Calculated properties

With DFT-LDA, we obtain for S substituting for Se (3-fold site) in Sb3Se4 in R-3m (1 in 16) a density of states within about 0.4 eV of the Fermi energy of 0.395 states/eV per atom.
Calculations on Lu3In5 in Cmmm with OFR2 yield a density of states within about 0.4 eV of the Fermi energy of 0.507 states/eV per atom.
With r2SCAN meta-GGA, we obtain for Si at the Sb position in PdPt₂Sb₂ in R-3m (site fraction 1/14) a density of states within about 0.4 eV of the Fermi energy of 0.370 states/eV per atom.
Calculations on NbSi₄C₅ in I-4m2 with vdW-DF2 yield a density of states within about 0.4 eV of the Fermi energy of 0.310 states/eV per atom.
Calculations on Co at the Cu position (next to 6 Cu, 3 Ni and 3 Pt) in PtNi₂Cu₄ in R3m (with 25% cobalt) with r2SCAN meta-GGA yield a density of states within about 0.4 eV of the Fermi energy of 0.747 states/eV per atom, a near-EF spin polarization of -54.08 %, a net magnetic moment of the simulation cell (spin only) of 3.083 μ_B and a largest atomic spin magnetic moment of 1.997 μ_B.
Calculations on IrCo₅ in P-62m with N12 yield a density of states within about 0.4 eV of the Fermi energy of 1.330 states/eV per atom, a near-EF spin polarization of -16.92 % and a largest atomic spin magnetic moment of 1.638 μ_B.
Calculations on Au at the Mg position in MgCdSSe in P4/mmm (site fraction 1/8) with MS-PBEl yield a density of states within about 0.4 eV of the Fermi energy of 0.106 states/eV per atom.
Calculations on FeIr₂ in P2₁/m with HSE06 hybrid DFT yield a density of states within about 0.4 eV of the Fermi energy of 0.586 states/eV per atom and a largest atomic spin magnetic moment of 3.456 μ_B.
Calculations on Ir at the Pt position (next to 8 Pt and 4 Zn) in Pt₅Pd₂Zn in I4/mmm (site fraction 1/25) with BLYP yield a density of states within about 0.4 eV of the Fermi energy of 0.952 states/eV per atom.
Calculations on La at the Dy position in DyNi₄Cd in F-43m (site fraction 1/4) with r2SCAN meta-GGA (remark: not the ground state) yield a density of states within about 0.4 eV of the Fermi energy of 0.947 states/eV per atom, a near-EF spin polarization of -37.71 %, a net magnetic moment of the simulation cell (spin only) of 17.56 μ_B and a largest atomic spin magnetic moment of 4.878 μ_B.
Calculations on CrMnFeNi₅ in Immm with SOGGA (remark: doubtful) yield a density of states within about 0.4 eV of the Fermi energy of 0.896 states/eV per atom, a near-EF spin polarization of -26.52 % and a largest atomic spin magnetic moment of 2.860 μ_B.
Calculations on neutral interstitial C in HfAuAg in I4mm (27-atom supercell) with r2SCAN+SOC yield a density of states within about 0.4 eV of the Fermi energy of 0.408 states/eV per atom.
With optB88-vdW, we obtain for Bi at the Sn position (site 2 of 3) in La₂Pt₃AgSn₄ in P-4m2 (site fraction 1/16) a density of states within about 0.4 eV of the Fermi energy of 0.463 states/eV per atom.
With HSE06 hybrid DFT, we obtain for Co₂NiCuAl₄ in Amm2 a density of states within about 0.4 eV of the Fermi energy of 0.249 states/eV per atom.
With r2SCAN meta-GGA, we obtain for Ge at the Al position in Pd₃Al in I4/mcm (site fraction 1/8) a density of states within about 0.4 eV of the Fermi energy of 0.499 states/eV per atom.
Calculations on ScPd₄ZnIn₂ in Immm with optB88-vdW yield a density of states within about 0.4 eV of the Fermi energy of 0.365 states/eV per atom.